Relaxed structures from a DFT study of N on O's site in La2O3 (P-3m1)

They can include metastable forms and reference structures, such as a clean host or a free molecule. Learned potentials proposed many of the starting structures, and made any amorphous part.

A periodic cell (La48NO71, charge +6, net moment 1 μB), relaxed in HSE06:
120
Lattice="0 13.6321 0 11.8057 -6.816 0 0 -6.816 -12.254" pbc="T T T"
O 11.79 -6.954 -12.239
La 11.796 -11.329 -10.666
La 5.955 -7.955 -10.717
La 9.843 -7.913 -10.698
La 7.795 -4.557 -10.687
La 11.789 -4.583 -10.66
La 3.909 -4.526 -10.682
La 9.763 -1.211 -10.695
La 1.94 -1.084 -10.724
La 5.853 -1.143 -10.722
La 4.004 2.269 -10.691
La 2.024 5.629 -10.724
La 7.84 2.297 -10.603
O 1.928 -5.719 -10.151
O 11.801 -2.272 -10.187
O 9.837 1.09 -10.169
O 7.892 -9.088 -10.087
O 5.836 -5.683 -10.117
O 9.799 -5.637 -10.113
O 0.001 -2.306 -10.091
O 3.875 -2.273 -10.149
O 7.834 -2.28 -10.087
O 5.925 1.132 -10.058
O 1.997 1.19 -10.126
O 3.962 4.558 -10.114
O 5.938 -7.931 -8.313
O 9.878 -7.918 -8.295
O 3.886 -4.535 -8.337
O 7.799 -4.545 -8.252
O 9.816 -1.192 -8.322
O 1.913 -1.08 -8.327
O 5.857 -1.148 -8.327
O 0.001 2.234 -8.308
O 7.906 2.273 -8.281
O 1.98 5.635 -8.344
O 11.779 2.234 -8.247
O 3.981 2.302 -8.242
La 0.007 -2.311 -7.668
La 2.031 1.17 -7.675
La 0.009 4.534 -7.669
La 5.807 -5.685 -7.63
La 9.777 -5.649 -7.624
La 3.871 -2.247 -7.645
La 7.804 -2.235 -7.629
La 9.806 1.036 -7.627
La 5.949 1.091 -7.598
La 3.982 4.612 -7.632
La 7.897 4.564 -7.622
La 1.983 7.882 -7.642
O 7.858 -0.027 -6.29
O 3.9 6.824 -6.305
O 2 -3.294 -6.131
O 11.8 -0.178 -6.114
O 3.884 -0.077 -6.147
O 1.827 3.376 -6.086
O 9.814 3.55 -6.06
O 7.994 -6.847 -6.04
O 9.908 -3.519 -6.042
O 5.801 -3.364 -6.041
O 6.048 3.505 -6.049
O 11.772 -6.803 -5.919
La 0.12 2.252 -4.751
La 9.92 -8.051 -4.727
La 7.726 -4.475 -4.674
La 1.89 -1.097 -4.687
La 4.026 2.327 -4.652
La 3.866 -4.464 -4.607
La 9.87 -1.245 -4.595
La 5.8 -1.133 -4.595
La 11.798 2.177 -4.646
La 7.906 2.319 -4.598
La 1.937 5.623 -4.593
La 6.008 5.682 -4.592
O 7.824 -2.236 -4.008
O 5.947 1.128 -4.014
O 9.808 1.064 -4.024
O 3.96 4.605 -4.015
O 1.983 7.91 -4.007
O 5.832 7.961 -4.021
O 2.115 1.213 -3.914
O 0.011 11.186 -3.889
O 3.732 -2.154 -3.75
O 0.017 4.332 -3.748
O 8.059 4.623 -3.748
O 7.718 -4.465 -2.263
O 9.825 -1.175 -2.18
O 5.883 -1.127 -2.179
O 11.788 2.011 -2.205
O 7.881 2.258 -2.184
O 4.146 2.409 -2.227
O 1.968 5.67 -2.16
O 5.919 5.697 -2.192
O 3.91 9.1 -2.195
O 11.71 -5.488 -2.143
O 1.04 -0.61 -2.089
O 10.599 6.21 -2.131
N 11.722 -6.778 -1.69
La 7.817 -2.198 -1.554
La 9.763 1.037 -1.55
La 3.983 4.643 -1.553
La 5.798 7.949 -1.563
La 5.983 1.124 -1.546
La 2.342 1.383 -1.461
La 2.026 7.888 -1.543
La 4.023 -2.326 -1.407
La 11.776 4.081 -1.434
La 7.766 4.473 -1.406
La -0.001 4.643 -1.403
La 9.393 -5.443 -1.215
O 11.702 -6.76 -0.309
O 3.795 -0.016 -0.192
O 1.858 3.315 -0.159
O 9.837 3.522 -0.159
O 1.93 10.35 -0.191
O 9.872 -3.452 -0.094
O 7.897 6.781 -0.104
O 5.817 -3.372 -0.037
O 7.846 -0.018 -0.034
O 6.005 3.472 -0.035
O 3.962 6.848 -0.049

A periodic cell (La48NO71, charge +7), relaxed in HSE06:
120
Lattice="0 13.6321 0 11.8057 -6.816 0 0 -6.816 -12.254" pbc="T T T"
O 7.848 -6.869 -12.243
O 6.031 3.299 -12.167
La 5.961 -7.938 -10.728
La 9.828 -7.894 -10.693
La 3.909 -4.57 -10.708
La 7.783 -4.567 -10.677
La 0.022 -4.46 -10.674
La 9.724 -1.261 -10.668
La 5.814 -1.152 -10.707
La 1.937 -1.069 -10.723
O 9.814 1.1 -10.652
La 0.047 2.294 -10.672
La 3.994 2.263 -10.718
La 2.117 5.613 -10.7
La 7.698 2.346 -10.513
O 1.906 -5.74 -10.172
O 9.843 -5.597 -10.152
O 3.834 -2.301 -10.156
O 0.025 4.625 -10.176
O 11.801 -9.081 -10.073
O 5.85 -5.676 -10.079
O 1.99 1.17 -10.093
O 4.014 4.542 -10.096
O 7.892 -9.061 -9.998
O 7.797 -2.295 -10.046
O 5.874 1.092 -9.964
O 5.95 -7.915 -8.257
O 7.82 -4.558 -8.268
O 3.876 -4.538 -8.33
O 5.82 -1.189 -8.262
O 1.928 -1.098 -8.308
O 9.804 -1.142 -8.302
O 11.704 2.213 -8.315
O 0.031 2.314 -8.261
O 3.969 2.314 -8.254
O 2.023 5.648 -8.349
O 9.865 -7.921 -8.209
O 7.91 2.251 -8.228
La 0.028 -2.338 -7.676
La 2.064 1.155 -7.679
La 0.047 4.631 -7.721
La 5.804 -5.661 -7.634
La 9.811 -5.628 -7.648
La 3.84 -2.273 -7.63
La 7.778 -2.252 -7.624
La 5.889 1.075 -7.55
La 7.866 4.542 -7.623
La 3.998 4.592 -7.599
La 1.949 7.918 -7.636
La 9.803 1.047 -7.459
O 1.893 -3.429 -6.193
O 11.794 -0.105 -6.168
O 3.895 0.04 -6.151
O 7.88 -0.041 -6.214
O 3.873 6.841 -6.223
O 5.922 -3.457 -6.061
O 1.917 3.44 -6.099
O 9.844 3.446 -6.07
O 6.008 3.481 -6.041
O 8.087 -6.743 -5.913
O 11.717 -6.743 -5.896
O 9.854 -3.635 -5.932
La 0.191 2.36 -4.962
La 9.885 -8.132 -4.933
La 7.705 -4.482 -4.717
La 3.879 -4.539 -4.623
La 9.854 -1.239 -4.566
La 1.909 -1.075 -4.553
La 5.852 -1.135 -4.605
La 4.025 2.308 -4.62
La 7.893 2.293 -4.553
La 1.979 5.653 -4.575
La 5.988 5.671 -4.572
La 0.02 9.03 -4.602
O 3.855 -2.242 -3.963
O 7.83 -2.249 -3.975
O 5.95 1.123 -3.975
O 9.841 1.077 -4.01
O 3.963 4.575 -3.978
O 1.967 7.911 -3.953
O 5.831 7.943 -3.989
O 2.023 1.238 -3.893
O 11.767 4.467 -3.878
O 0.021 4.368 -3.802
O 8.057 4.611 -3.788
O 10.489 -7.244 -2.431
O 11.557 -5.376 -2.42
O 7.879 -4.576 -2.292
O 5.857 -1.154 -2.174
O 9.819 -1.137 -2.194
O 4.093 2.329 -2.19
O 5.886 5.669 -2.203
O 0.01 8.947 -2.163
O 3.902 9.121 -2.183
O 1.909 -1.089 -2.113
O 7.905 2.243 -2.144
O 1.987 5.659 -2.137
N 11.283 -6.46 -1.895
La 3.902 -2.267 -1.557
La 7.828 -2.217 -1.555
La 5.796 7.934 -1.565
La 5.98 1.103 -1.509
La 9.828 1.066 -1.544
La 2.317 1.181 -1.499
La 3.97 4.581 -1.546
La 2.018 7.896 -1.505
La 0.133 11.064 -1.481
La 7.755 4.463 -1.419
La 0.006 4.649 -1.432
La 9.249 -5.389 -0.802
O 11.653 -6.683 -0.709
O 1.691 3.187 -0.201
O 9.875 3.796 -0.198
O 9.809 -3.301 -0.103
O 3.931 0.055 -0.062
O 7.709 6.748 -0.086
O 1.92 10.221 -0.052
O 11.802 -0.12 -0.021
O 5.994 3.442 -0.031
O 3.968 6.853 -0.016

A periodic cell (La48NO71, charge +5), relaxed in HSE06:
120
Lattice="0 13.6321 0 11.8057 -6.816 0 0 -6.816 -12.254" pbc="T T T"
O 7.828 -6.861 -12.225
O 3.957 0.021 -12.24
O 5.957 3.339 -12.178
La 5.95 -7.931 -10.728
La 9.83 -7.91 -10.72
La 3.882 -4.579 -10.736
La 7.798 -4.575 -10.706
La 0.017 -4.48 -10.696
La 5.821 -1.151 -10.715
La 9.742 -1.248 -10.699
La 1.941 -1.082 -10.732
La 0.047 2.318 -10.725
La 3.971 2.263 -10.712
La 2.107 5.614 -10.708
La 7.715 2.344 -10.562
O 9.79 1.11 -10.433
O 9.85 -5.603 -10.192
O 0.023 4.627 -10.161
O 1.9 -5.737 -10.131
O 5.846 -5.665 -10.086
O 0.002 -2.278 -10.076
O 3.846 -2.302 -10.132
O 7.806 -2.298 -10.064
O 1.978 1.164 -10.091
O 4.008 4.542 -10.061
O 7.879 -9.065 -10.012
O 5.872 1.101 -9.976
O 9.863 -7.92 -8.274
O 7.838 -4.568 -8.3
O 3.878 -4.545 -8.321
O 5.836 -1.187 -8.261
O 9.808 -1.182 -8.305
O 1.925 -1.098 -8.292
O 11.724 2.23 -8.305
O 0.023 2.313 -8.319
O 2.02 5.638 -8.317
O 5.957 -7.909 -8.246
O 3.951 2.305 -8.233
O 7.893 2.266 -8.243
La 9.834 -5.64 -7.658
La 0.006 -2.32 -7.669
La 2.016 1.164 -7.666
La 0.046 4.591 -7.699
La 5.823 -5.647 -7.648
La 3.842 -2.274 -7.641
La 7.79 -2.276 -7.641
La 9.803 1.04 -7.592
La 5.889 1.085 -7.564
La 7.892 4.549 -7.62
La 4.009 4.591 -7.599
La 1.944 7.918 -7.637
O 1.915 -3.426 -6.183
O 11.773 -0.096 -6.168
O 7.899 -0.026 -6.209
O 3.895 6.832 -6.195
O 5.983 -3.492 -6.081
O 3.918 0.012 -6.141
O 1.857 3.385 -6.062
O 6.005 3.481 -6.056
O 9.847 3.509 -6.053
O 11.679 -6.72 -5.956
O 8.117 -6.737 -5.916
O 9.86 -3.666 -5.939
La 9.899 -8.058 -4.801
La 0.128 2.303 -4.806
La 7.74 -4.495 -4.684
La 3.897 -4.579 -4.624
La 9.859 -1.187 -4.578
La 1.979 -1.128 -4.565
La 5.885 -1.134 -4.613
La 3.99 2.277 -4.616
La 7.896 2.302 -4.566
La 1.96 5.641 -4.581
La 5.964 5.653 -4.572
La 0.012 9.058 -4.608
O 3.94 -2.299 -4.005
O 7.86 -2.247 -3.978
O 5.941 1.134 -3.982
O 9.847 1.111 -3.978
O 3.944 4.548 -3.985
O 1.945 7.909 -3.962
O 5.857 7.922 -3.981
O 2.026 1.164 -3.923
O 0.017 11.305 -3.906
O 0.008 4.424 -3.824
O 8.017 4.596 -3.796
O 10.297 -7.131 -2.422
O 11.379 -5.133 -2.329
O 7.863 -4.559 -2.257
O 5.893 -1.139 -2.184
O 9.831 -1.112 -2.185
O 4.005 2.282 -2.189
O 5.864 5.65 -2.201
O 1.974 5.656 -2.151
O 3.909 9.065 -2.189
N 11.492 -6.506 -2.064
O 2.086 -1.204 -2.149
O 7.887 2.245 -2.142
O 0.009 9.04 -2.15
La 5.827 7.909 -1.551
La 3.98 -2.324 -1.536
La 7.859 -2.222 -1.549
La 2.148 1.092 -1.547
La 5.935 1.117 -1.52
La 9.845 1.117 -1.536
La 3.935 4.533 -1.541
La 1.981 7.909 -1.516
La 0.121 11.249 -1.537
La 11.8 -2.215 -1.448
La 7.767 4.483 -1.425
La 9.389 -5.447 -0.873
O 11.6 -6.638 -0.603
O 9.86 3.737 -0.178
O 9.815 -3.277 -0.056
O 1.769 3.241 -0.148
O 5.964 3.44 -0.055
O 7.722 6.722 -0.069
O 3.899 0.041 -0.015
O 0.021 6.698 -0.045
O 1.935 10.247 -0.008

A periodic cell (La48NO71, charge +6, net moment 1 μB), relaxed in HSE06:
120
Lattice="0 13.6321 0 11.8057 -6.816 0 0 -6.816 -12.254" pbc="T T T"
O 7.903 -0.003 -12.253
O 0.011 -0.055 -12.231
O 9.914 -10.319 -12.146
La 9.859 -7.958 -10.774
La 5.927 -7.937 -10.755
La 1.991 -1.111 -10.766
La 5.916 -1.099 -10.794
La 7.912 2.274 -10.756
La 7.851 -4.6 -10.732
La 11.753 -4.586 -10.743
La 3.982 -4.521 -10.676
La 9.783 -1.184 -10.746
La 4.006 2.328 -10.724
La 1.904 5.6 -10.678
La 11.607 -11.301 -10.545
O 1.854 -5.645 -10.256
O 7.813 -2.339 -10.179
O 2.018 1.203 -10.199
O 7.874 -9.069 -10.134
O 5.903 -5.674 -10.06
O 9.802 -5.694 -10.128
O 3.96 -2.256 -10.093
O 11.761 -2.32 -10.067
O 0.024 -2.239 -10.05
O 5.911 1.163 -10.144
O 3.931 4.575 -10.095
O 9.791 1.053 -10.002
O 5.931 -1.117 -8.382
O 9.853 -7.953 -8.298
O 5.917 -7.936 -8.33
O 3.882 -4.578 -8.285
O 11.785 -4.59 -8.343
O 7.866 -4.548 -8.293
O 9.777 -1.223 -8.272
O 1.988 -1.117 -8.26
O 7.906 2.308 -8.307
O 1.927 5.674 -8.275
O 3.978 2.32 -8.245
O 11.684 2.323 -8.172
La 9.795 -5.678 -7.651
La 4.011 -2.291 -7.724
La 7.793 -2.304 -7.656
La 0.018 -2.197 -7.718
La 5.98 1.121 -7.731
La 1.971 1.184 -7.727
La 7.846 4.588 -7.689
La 3.956 4.652 -7.714
La 5.891 -5.677 -7.612
La 11.752 -2.309 -7.647
La 9.764 0.992 -7.597
La 1.912 7.938 -7.62
O 5.85 -3.35 -6.184
O 7.796 0.062 -6.16
O 7.889 -6.803 -6.142
O 1.96 -3.438 -6.118
O 3.928 -0.006 -6.111
O 11.797 -0.017 -6.141
O 5.921 3.424 -6.123
O 9.85 3.435 -6.099
O 3.933 6.751 -6.149
O 9.962 -3.5 -6.044
O 0.128 0.044 -6.009
O 1.945 3.197 -6.013
La 4.104 2.384 -5.084
La 1.971 -1.363 -5.048
La 9.918 -7.868 -4.567
La 3.953 -4.56 -4.591
La 7.88 -4.535 -4.602
La 11.747 -4.496 -4.647
La 9.848 -1.16 -4.588
La 5.833 -1.118 -4.609
La 7.806 2.191 -4.555
La 2.009 5.633 -4.604
La 5.961 5.674 -4.619
La 0.05 9.017 -4.563
O 7.981 4.492 -4.052
O 7.844 -2.252 -4
O 9.832 1.128 -3.975
O 1.998 7.912 -3.963
O 5.919 7.952 -3.977
O 9.846 -5.657 -3.927
O 3.818 -2.267 -3.91
O 5.785 1.214 -3.895
O 3.992 4.418 -3.926
O 0.008 4.536 -3.946
O 0.115 11.358 -3.914
N 2.598 0.758 -3.391
O 3.19 1.645 -2.756
O 2.169 -0.203 -2.728
O 7.886 -4.523 -2.161
O 9.836 -1.172 -2.153
O 5.89 -1.143 -2.213
O 0.152 2.187 -2.175
O 7.862 2.247 -2.162
O 1.98 5.686 -2.212
O 5.973 5.673 -2.213
O 9.83 5.69 -2.211
O 0.014 9.027 -2.168
O 3.95 9.069 -2.154
La 7.839 -2.26 -1.563
La 7.912 4.528 -1.579
La 9.849 -5.681 -1.515
La 4.001 -2.323 -1.485
La 5.935 1.084 -1.466
La 9.836 1.105 -1.535
La 0.035 4.534 -1.54
La 11.706 4.452 -1.483
La 3.973 4.652 -1.5
La 1.991 7.914 -1.541
La 5.938 7.944 -1.544
La 1.727 1.277 -0.691
O 5.607 3.24 -0.202
O 1.957 10.608 -0.214
O 5.792 -3.332 -0.061
O 7.743 0.038 -0.066
O 3.864 0.118 -0.113
O 9.927 3.439 -0.118
O 2.042 3.494 -0.072
O 3.967 6.683 -0.113
O 11.759 6.719 -0.046

A periodic cell (La48NO71, charge +4, net moment 1 μB), relaxed in HSE06:
120
Lattice="0 13.6321 0 11.8057 -6.816 0 0 -6.816 -12.254" pbc="T T T"
O 9.87 -10.288 -12.173
O 11.796 -6.87 -12.232
La 9.857 -7.963 -10.762
La 5.916 -7.925 -10.754
La 5.891 -1.089 -10.789
La 7.909 2.287 -10.755
La 7.862 -4.595 -10.74
La 11.746 -4.572 -10.749
La 3.986 -4.544 -10.682
La 9.789 -1.17 -10.734
La 1.961 -1.117 -10.746
La 3.99 2.322 -10.743
La 1.941 5.599 -10.68
La 11.651 -11.323 -10.605
O 1.894 -5.673 -10.275
O 7.802 -2.322 -10.187
O 2 1.2 -10.209
O 5.904 1.164 -10.151
O 7.881 -9.07 -10.12
O 9.804 -5.688 -10.127
O 0 -2.274 -10.061
O 3.946 -2.265 -10.098
O 11.77 -2.304 -10.072
O 3.946 4.555 -10.075
O 5.922 -5.661 -10.037
O 9.798 1.085 -10.026
O 11.788 -4.578 -8.355
O 5.909 -1.112 -8.383
O 11.777 -11.378 -8.265
O 5.927 -7.939 -8.305
O 9.864 -7.935 -8.303
O 3.889 -4.582 -8.278
O 7.89 -4.537 -8.297
O 9.79 -1.196 -8.284
O 1.962 -1.129 -8.286
O 3.968 2.299 -8.29
O 7.888 2.302 -8.308
O 1.948 5.653 -8.268
La 11.779 -9.109 -7.67
La 3.975 -2.284 -7.717
La 7.799 -2.277 -7.667
La 5.958 1.129 -7.717
La 1.967 1.163 -7.724
La 3.984 4.607 -7.691
La 7.897 4.575 -7.657
La 5.918 -5.672 -7.612
La 9.817 -5.671 -7.643
La 11.75 -2.304 -7.646
La 9.795 1.077 -7.591
La 1.934 7.912 -7.63
O 5.883 -3.359 -6.215
O 3.926 0.008 -6.158
O 7.828 0.021 -6.192
O 7.896 -6.803 -6.145
O 9.977 -3.509 -6.056
O 1.936 -3.389 -6.112
O 11.799 -0.034 -6.145
O 5.877 3.42 -6.117
O 9.894 3.457 -6.081
O 3.919 6.749 -6.123
O 0.161 0.067 -6.007
O 1.956 3.172 -6.011
La 1.986 -1.284 -4.955
La 4.072 2.328 -4.967
La 9.871 -7.973 -4.596
La 3.931 -4.556 -4.61
La 7.897 -4.557 -4.609
La 11.78 -4.546 -4.61
La 9.853 -1.162 -4.602
La 5.879 -1.118 -4.639
La 7.881 2.278 -4.602
La 11.797 2.27 -4.595
La 1.982 5.65 -4.605
La 5.905 5.68 -4.601
O 3.885 -2.288 -3.969
O 7.862 -2.272 -4.007
O 9.831 1.113 -3.968
O 5.881 1.191 -3.967
O 7.874 4.548 -3.965
O 1.968 7.933 -3.976
O 5.905 7.964 -3.98
O 9.849 -5.692 -3.937
O 3.959 4.435 -3.906
O 0.006 4.519 -3.942
O 0.12 11.383 -3.878
N 2.585 0.785 -3.347
O 2.263 -0.313 -2.64
O 3.355 1.635 -2.646
O 7.877 -4.532 -2.174
O 9.827 -1.167 -2.161
O 5.903 -1.137 -2.241
O 11.793 2.238 -2.161
O 7.865 2.27 -2.169
O 1.952 5.705 -2.21
O 5.909 5.699 -2.177
O 9.806 5.657 -2.202
O 3.924 9.091 -2.167
O 0.096 2.203 -2.14
La 7.84 -2.267 -1.561
La 7.862 4.544 -1.557
La 1.965 7.939 -1.557
La 9.826 -5.706 -1.532
La 3.98 -2.266 -1.536
La 5.908 1.098 -1.536
La 9.818 1.111 -1.539
La 0.01 4.538 -1.533
La 11.707 4.485 -1.478
La 3.926 4.638 -1.493
La 5.909 7.968 -1.545
La 1.757 1.25 -0.801
O 5.593 3.234 -0.219
O 1.969 10.601 -0.209
O 5.803 -3.321 -0.078
O 7.743 0.045 -0.067
O 9.918 3.436 -0.074
O 2.023 3.478 -0.079
O 3.939 6.705 -0.094
O 11.76 6.72 -0.06
O 3.945 0.05 -0.01
O 7.889 6.823 -0.009

A periodic cell (La48NO71, charge +3), relaxed in HSE06:
120
Lattice="0 13.6321 0 11.8057 -6.816 0 0 -6.816 -12.254" pbc="T T T"
O 9.867 -10.268 -12.18
La 5.893 -7.908 -10.751
La 5.914 -1.087 -10.786
La 9.874 -8.017 -10.706
La 7.868 -4.605 -10.734
La 11.749 -4.584 -10.747
La 3.985 -4.534 -10.679
La 9.801 -1.201 -10.732
La 2.001 -1.1 -10.739
La 4.005 2.326 -10.739
La 7.952 2.325 -10.701
La 1.934 5.597 -10.671
La 11.593 -11.292 -10.574
O 1.9 -5.675 -10.302
O 7.809 -2.333 -10.175
O 2.01 1.209 -10.199
O 5.911 1.164 -10.156
O 7.824 -9.024 -10.129
O 9.808 -5.692 -10.13
O 3.964 -2.262 -10.086
O 11.777 -2.315 -10.057
O 0.098 -2.232 -10.088
O 3.944 4.555 -10.065
O 5.924 -5.652 -10.028
O 9.784 1.005 -10.043
O 5.915 -1.123 -8.377
O 5.938 -7.938 -8.282
O 9.887 -7.859 -8.263
O 3.91 -4.579 -8.276
O 11.795 -4.571 -8.349
O 7.891 -4.527 -8.289
O 9.799 -1.193 -8.256
O 3.959 2.299 -8.285
O 7.816 2.271 -8.284
O 1.959 5.638 -8.26
O 1.969 -1.13 -8.244
O 0.058 8.997 -8.227
La 11.742 -9.162 -7.702
La 3.977 -2.289 -7.706
La 7.81 -2.265 -7.655
La 5.928 1.11 -7.702
La 1.959 1.162 -7.711
La 7.951 4.549 -7.686
La 4.004 4.6 -7.68
La 5.935 -5.678 -7.602
La 9.824 -5.64 -7.625
La 11.756 -2.296 -7.629
La 9.792 1.134 -7.625
La 1.977 7.893 -7.618
O 5.887 -3.356 -6.188
O 7.81 0.015 -6.163
O 7.904 -6.773 -6.113
O 1.964 -3.41 -6.092
O 3.935 0.012 -6.147
O 5.857 3.412 -6.095
O 9.885 3.434 -6.112
O 0.028 6.743 -6.086
O 3.938 6.746 -6.115
O 9.983 -3.496 -6.039
O 0.17 0.113 -5.962
O 1.951 3.174 -5.99
La 1.975 -1.291 -4.972
La 4.064 2.326 -4.948
La 9.869 -7.958 -4.605
La 7.896 -4.555 -4.592
La 11.789 -4.55 -4.576
La 3.936 -4.547 -4.595
La 9.861 -1.158 -4.6
La 5.886 -1.118 -4.63
La 7.876 2.269 -4.605
La 1.973 5.649 -4.594
La 5.909 5.679 -4.607
La 0 9.068 -4.604
O 3.878 -2.278 -3.959
O 7.868 -2.271 -3.989
O 9.833 1.115 -3.967
O 5.876 1.193 -3.952
O 7.882 4.548 -3.979
O 1.978 7.933 -3.965
O 5.908 7.967 -3.965
O 9.849 -5.688 -3.914
O 3.96 4.432 -3.896
O 0.008 4.517 -3.909
O 0.109 11.373 -3.907
N 2.539 0.78 -3.34
O 2.209 -0.316 -2.634
O 3.322 1.619 -2.64
O 7.877 -4.53 -2.154
O 9.83 -1.159 -2.15
O 5.905 -1.136 -2.24
O 11.797 2.24 -2.176
O 7.871 2.274 -2.176
O 1.958 5.712 -2.201
O 5.914 5.698 -2.189
O 9.812 5.654 -2.218
O 3.927 9.095 -2.158
O 0.085 2.208 -2.103
La 7.864 4.55 -1.564
La 1.961 7.944 -1.55
La 9.819 -5.716 -1.513
La 3.98 -2.259 -1.53
La 7.842 -2.259 -1.543
La 5.915 1.1 -1.527
La 9.822 1.114 -1.529
La 11.715 4.49 -1.495
La 0.013 4.55 -1.51
La 3.929 4.638 -1.491
La 5.914 7.964 -1.529
La 1.745 1.253 -0.764
O 5.606 3.241 -0.214
O 1.964 10.601 -0.211
O 5.782 -3.302 -0.083
O 7.715 0.069 -0.089
O 9.932 3.427 -0.078
O 2.075 3.491 -0.096
O 3.963 6.711 -0.091
O 11.752 6.68 -0.069
O 3.953 0.046 -0.013
O 0.016 6.791 0.001
O 7.885 6.775 -0.044

A periodic cell (La48NO71, charge +4, net moment 1 μB), relaxed in HSE06:
120
Lattice="0 13.6321 0 11.8057 -6.816 0 0 -6.816 -12.254" pbc="T T T"
O 5.936 -10.202 -12.226
O 3.952 -6.795 -12.24
O 7.903 -6.8 -12.163
N 11.588 -6.712 -12.165
O 9.827 -3.44 -12.218
O 11.772 -0.009 -12.243
La 11.727 -11.361 -10.715
La 5.904 -7.94 -10.733
La 3.986 -4.576 -10.735
La 7.938 -4.567 -10.7
La 11.803 -4.418 -10.664
La 2.045 -1.211 -10.655
La 5.968 -1.18 -10.709
La 9.838 -1.11 -10.741
La 7.801 2.232 -10.745
La 3.934 2.31 -10.728
La 1.983 5.762 -10.745
La 9.694 -7.954 -10.606
O 1.928 1.103 -10.159
O 11.747 -9.026 -10.114
O 1.954 -5.596 -10.144
O 5.923 -5.647 -10.076
O 3.98 -2.293 -10.094
O 7.887 -2.298 -10.063
O 5.847 1.083 -10.131
O 9.791 1.157 -10.075
O 0.028 4.602 -10.088
O 3.924 4.567 -10.103
O 7.836 -9.151 -10.043
O 9.912 -5.677 -10.028
O 11.765 -11.335 -8.317
O 5.927 -7.919 -8.287
O 3.944 -4.544 -8.314
O 1.98 -1.189 -8.263
O 5.926 -1.161 -8.294
O 9.844 -1.115 -8.304
O 7.795 2.233 -8.278
O 0.046 2.334 -8.285
O 3.914 2.276 -8.35
O 1.971 5.75 -8.295
O 9.738 -7.928 -8.205
O 7.918 -4.581 -8.223
La 5.873 -5.64 -7.662
La 1.993 1.104 -7.654
La 0.001 4.603 -7.66
La 3.941 4.553 -7.689
La 1.947 8.03 -7.687
La 11.758 -9.079 -7.637
La 9.944 -5.631 -7.619
La 3.973 -2.277 -7.609
La 7.902 -2.264 -7.62
La 5.833 1.088 -7.638
La 9.792 1.148 -7.624
La 7.807 4.441 -7.62
O 0.025 0.013 -6.177
O 3.934 0.026 -6.203
O 9.812 3.4 -6.155
O 7.843 -6.831 -6.136
O 1.989 -3.536 -6.084
O 5.896 -3.418 -6.124
O 9.927 -3.342 -6.082
O 7.872 -0.005 -6.114
O 2.014 3.477 -6.115
O 5.777 3.479 -6.09
O 0.028 6.82 -6.072
O 3.912 6.778 -6.095
La 1.96 5.691 -4.878
La 9.893 -8.037 -4.609
La 11.803 -4.559 -4.648
La 3.978 -4.534 -4.645
La 7.881 -4.452 -4.59
La 1.993 -1.139 -4.619
La 5.937 -1.092 -4.612
La 9.895 -1.121 -4.561
La 3.894 2.327 -4.583
La 7.844 2.282 -4.641
La 5.758 5.627 -4.553
La 0.063 9.031 -4.565
O 9.786 -5.734 -4.061
O 3.961 -2.233 -3.997
O 1.971 1.132 -3.983
O 5.871 1.172 -3.978
O 9.826 1.167 -3.961
O 7.838 4.587 -4.028
O 5.967 7.91 -4.021
O 0.04 11.315 -3.96
O 7.91 -2.236 -3.932
O 0.125 4.56 -3.828
O 2.038 7.83 -3.813
O 3.735 4.643 -3.749
O 11.746 -4.694 -2.252
O 7.874 -4.529 -2.193
O 1.982 -1.126 -2.179
O 5.947 -1.089 -2.173
O 3.924 2.259 -2.154
O 7.829 2.307 -2.215
O 9.851 5.615 -2.208
O 5.903 5.668 -2.167
O 4.078 9.191 -2.236
O 9.861 -1.108 -2.108
O 0.017 9.06 -2.106
La 9.782 -5.772 -1.555
La 9.74 1.217 -1.585
La 5.945 7.938 -1.554
La 11.623 -2.572 -1.5
La 7.869 -2.262 -1.496
La 3.993 -2.184 -1.536
La 1.963 1.119 -1.545
La 5.88 1.163 -1.53
La 7.86 4.557 -1.543
La 2.169 8.245 -1.496
La 0.02 11.364 -1.514
La 4.014 4.492 -1.383
O 0.713 6.409 -0.552
O 1.901 3.596 -0.201
O 3.772 6.767 -0.227
O 9.868 -3.472 -0.096
O 5.835 3.45 -0.068
O 2.041 10.222 -0.091
O 7.879 6.792 -0.033
